DFT results

r2SCAN+D3(BJ) predicts that IrLi2Br2Cl4 (P-1) ((001) biaxial strain, ε = +2%) has an average volume per atom of 22.1 Å³/atom. HSE predicts that InAlGa4N6 (R3) has a calculated E_gap of 3.01 eV. PET-MAD-S 1.6 (machine-learned potential) gives Cd3BeSe2Te2 (Pmm2) an E_f of -0.62 eV per atom. PET-OMat-S (machine-learned potential) predicts that MgPd5 (C2/m) has a lowest q = 0 optical phonon frequency ν_opt (minus sign if imaginary) of 91.95 cm-1. N12-SX predicts that NiMg3O4 (Cmmm) has a total magnetic moment per atom of 0.00 μB/atom. DFT-LDA predicts that TaW2Mo5 (P42/mmc) (remark: doubtful: it includes the strain energy of another functional's geometry) has a relative energy E_rel (reference: I4/mmm ordering) of 1.266 meV per atom. r²SCAN predicts that PtRhScLi (F-43m) has a theoretical density of 9.738 g/cm³, a mean distance to the closest neighbouring atom of 2.686 Å, an a-axis length of 6.203 Å and a mean Li-site bond distance (CN = 8) of 2.686 Å. r²SCAN gives CrSb2Se6 (R3) an electronic density of states near the Fermi level (within about 0.2 eV) of 0.318 states/eV per atom, a spin polarisation near the Fermi level of -2.55 % and a highest spin moment of any atom of 2.945 μB. r2SCAN+rVV10+SOC predicts that CaPdSi2Ge (I4mm) has an electronic density of states near the Fermi level (within about 0.2 eV) of 0.284 states/eV per atom. HSEsol predicts that Sr2AuSbO6 (C2/m) (on the lattice of Sr2AuBiO6) has a me* of 2.77 m_e. rev-vdW-DF2 predicts that AlB3N3As (P-6m2) has an E_f of 1.79 eV per atom. r²SCAN predicts that ordered PbSe0.8Te0.2 (P-6m2) has a calculated E_gap of 1.06 eV. HSE predicts that Pd6In2B (Fm-3m) has a calculated E_gap of 0.00 eV. GW (G₀W₀@HSE06) gives Ga5InBP7 (R3m) (with the lattice vectors of InGa5BAs7) a calculated E_gap of 0.88 eV. rMS-RPBEl predicts that Ta2Y3N5O2 (I4/mmm) (external pressure of 5 GPa) has a me* of 0.13 m_e. PBE+U predicts that VPd2LiO4 (P4/nmm) has an average volume per atom of 12.5 Å³/atom. PET-OMat-S (machine-learned potential) gives Al4TlRh5 (P4/mmm) an average volume per atom of 14.5 Å³/atom. r2SCAN+rVV10 gives PtTi4S10 (C2/m) a direction-averaged hole mass mh (harmonic mean) of 0.338 m_e. MACE-MPA-0 (machine-learned potential) gives Zr2N (I41/amd) an average volume per atom of 16.3 Å³/atom. r²SCAN gives PtIrW2 (Pmmm) a compression modulus of 337 GPa. r2SCAN+SOC predicts that AgSr5 (P4/mmm) has a calculated E_gap of 0.00 eV. PBEsol+DMFT predicts that Ni2SrGe2 (I4/mmm) has a largest lasting magnetic moment of any d shell in the paramagnetic regime of 0.072 μB, a largest instantaneous d-shell moment m_inst of 0.980 μB and a mass enhancement factor of 1.216. GGA-PBEsol predicts that Si2CN4 (Aea2) (ε_[010] = +0.5%, uniaxial) has a strain energy Es of 0.364 meV per atom and a uniaxial stress (tension positive) of 1.758 GPa. MACE-MPA-0 (machine-learned potential) predicts that Ti2LaKO6 (Amm2) (Amm2 symmetry before relaxation) has an E_f of -3.20 eV per atom. SevenNet-l3i5 (machine-learned potential) predicts that Ge2Te3 (P1) has an average volume per atom of 30.9 Å³/atom. OFR2 gives Au3Sc2Y (P4/mmm) an electronic density of states near the Fermi level (within about 0.2 eV) of 0.658 states/eV per atom. MACE-MPA-0 (machine-learned potential) gives Rh2Co3 (I4/mmm) (at 6 GPa) an average volume per atom of 12.1 Å³/atom. r²SCAN predicts that ordered Cd0.2Hg0.4Zn0.4S (R3m) (external pressure of 4 GPa) has a me* of 0.12 m_e. HSE06+BSE predicts that Ca2SOCl2 (C2) has a lowest direct exciton binding energy of 1.701 eV, an energy of the lowest optically active exciton of 3.515 eV and a 589 nm refractive index with excitonic contributions included of 1.927. HSE06+BSE predicts that ordered Cs0.5K0.5IO3 (Pm) ((001) biaxial strain, ε = +1.5%) has a lowest direct exciton binding energy of 0.861 eV, an energy of the lowest optically active exciton of 3.509 eV and a 589 nm refractive index with excitonic contributions included of 1.915. In experiments on In2S3 (β, I41/amd), the smallest direct gap is 2.03 eV (300 K, optical). AM05 gives In2S3 (R-3c) a calculated Eg (direct) of 0.613 eV. HSE predicts that SrTe3 (P-421m) has a calculated Eg (direct) of 1.590 eV.